DFT results

Mo at the Si position (Mo_{Si}) in Bi4Si3O12 in I-43d, no. 220 (site fraction 1/6) was studied in r²SCAN, where its mean distance from the doped site to its 4 nearest neighbours equals 1.863 Å and its change in volume per atom equals 2.901 %.
In3Ga2PSb4 in R3m was studied in PBEsol, where its elastic Debye temperature equals 215.6 K.
Within HSE06, a Zr3Al2O(001) slab in P4132, no. 213 (film 5.5 angstroms in thickness) (remark: doubtful: this k-mesh is coarse for a metal) is found to have an ionization potential of 3.40 eV.
A neutral Sb-on-In antisite defect (Sb_{In}) (site 4 of 6) in In6Al2P7Sb in R3m, no. 160 (48-atom host supercell) was studied in r²SCAN, where its mean outward shift of the defect site's first shell of neighbours equals 0.137 Å and its largest shift of a host atom equals 0.336 Å.
Si at the As position (Si_{As}) in ZrPt5As in P4/mmm, no. 123 (site fraction 1/4) was studied in PET-OMat-S (machine-learned potential), where its substitution energy equals -1.55 eV.
Within PBEsol+DMFT, La2IrRhP2O2 in P-4m2 is found to have a largest lasting moment of a d shell in the paramagnet of 0.153 μB and a largest instantaneous moment of a d shell of 1.198 μB.
Within PBEsol, a neutral F vacancy (site 1 of 2) in CsRb2BiF6 in R3 (40-atom cell) is found to have a largest shift of a host atom of 0.196 Å.
GaAl2P2Sb in I-4m2, no. 119 was studied in r²SCAN, where its lattice constant a equals 4.026 Å, its lattice constant c equals 17.15 Å, its density equals 3.673 g/cm³, its mean distance to the nearest neighbour equals 2.438 Å and its shortest distance between two atoms equals 2.404 Å.
BaSrCa4O6 in C2/m was studied in WC, where its hole mass (harmonic mean over directions) equals 0.934 m_e.
LaScNi2Sn2 in P-3m1 was studied in r²SCAN, where its lattice constant a equals 4.444 Å, its lattice constant c equals 7.345 Å, its density equals 7.120 g/cm³, its mean distance to the nearest neighbour equals 2.753 Å and its shortest distance between two atoms equals 2.584 Å.
Within HSE06, a neutral Nb-on-Ir antisite defect (Nb_{Ir}) (next to 11 Ir and 1 Nb) in NbIr8 in I4/mmm, no. 139 (27-atom cell, Nb-rich growth conditions) (remark: doubtful: it includes the strain energy of another functional's geometry) is found to have a formation energy of -1.80 eV.
Within r²SCAN, C substituting for N (next to 1 Al and 3 Ga) in Ga5AlN4P2 in P3 (1 in 12) is found to have a lattice constant a of 5.855 Å, a lattice constant c of 5.623 Å, a mean distance from the doped site to its 4 nearest neighbours of 1.999 Å and a change in volume per atom of 0.353 %.
a Pd2CuAl3(11-20) slab in P-3m1, no. 164 (film 8.5 angstroms in thickness) was studied in LDA, where its density of states within about 0.2 eV of the Fermi level equals 0.366 states/eV per atom.
Within PET-MAD-S 1.6 (machine-learned potential), Sc5GeTe5 in C2/m, no. 12 is found to have a bulk modulus of 51 GPa.
NH4At in P-43m, no. 215 was studied in PBEsol, where its elastic constant C44 equals 7.58 GPa, its Poisson's ratio (Hill average) equals 0.272, its longitudinal speed of sound in a polycrystal equals 2.494 km/s, its transverse speed of sound in a polycrystal equals 1.397 km/s and its elastic Debye temperature equals 193.2 K.
Within HSE06, K2H2SSe in P-1, no. 2 is found to have an onset of strong absorption (10 per μm) of 5.050 eV, a reflectance at 589 nm of 7.664 %, a refractive index at 589 nm of 1.766, an extinction coefficient at 589 nm of 0.000, a refractive index at 193 nm of 1.810 and an extinction coefficient at 193 nm of 0.607.